At the HSEsol level, Ag16Cd7PtSi8Se24S8 (space group Cm) shows a net spin moment of 0.00 μB/atom. At the DFT-r2SCAN level, NiAl3Si2O10 (space group Pnn2) shows a cell volume per atom of 10.8 Å^3/atom. At the DFT-r2SCAN level, LiYH4 (space group Pban) shows a net spin moment of 0.00 μB/atom. At the r²SCAN+rVV10 level, Mn2Ga2Se5 (space group P-3m1) shows a rigidity modulus of 22 GPa and a Young modulus of 56 GPa. At the r²SCAN+U level, RbMoO(PO4)Cl (space group P4/nmm) shows a net spin moment of 0.00 μB/atom. At the the study of a defect (r²SCAN+rVV10, against HSE06's band edges) level, a H interstitial (H_i) in 2H-MoTe2 (space group P63/mmc) shows an E_f(defect) at E_F = (E_V + E_C)/2 for the most favorable chemical potentials of 1.06 eV. At the DFT-r2SCAN level, NaZr2N3 (space group P-3m1) shows a formation energy of -1.60 eV/atom. At the r²SCAN+rVV10 level, the (0001) face of Rb6ZnAs2Te (space group R-3m) shows an ionisation energy I at the semilocal level of 2.42 eV and an electron affinity (semilocal DFT) of 1.36 eV. At the DFT-r2SCAN level, Pt3Pb2Te2 (space group R-3m) shows a cell volume per atom of 23.9 Å^3/atom. At the DFT-HSE06 level, CaMg15Ge16AsN31 (space group P1) shows a theoretical band gap of 3.08 eV. According to DFT-r2SCAN, Rb2Sb4O11 (space group C2/m) has a formation energy of -1.68 eV/atom. At the DFT-HSE06 level, Ag2SbAsO6 (space group Imma) shows a theoretical band gap of 1.48 eV. At the r²SCAN+rVV10 level, the (101) surface of SrZnTe2 (space group Pnma) shows a surface energy σ of 0.41 J m⁻². According to DFT-r2SCAN, V2W (space group Cmme) has a rigidity modulus of 68 GPa and a Young modulus of 187 GPa. At the DFT-r2SCAN level, Ba10CuB5N12 (space group P42/mnm) shows a theoretical density of 4.94 g/cc, a decomposition energy (negative if stable) of 18 meV atom⁻¹ and an energy of cohesion of 5.10 eV/atom. According to r²SCAN+rVV10, the (061) face of Pd3Pb3Bi4 (space group Cmcm) has a surface energy σ of 0.64 J m⁻².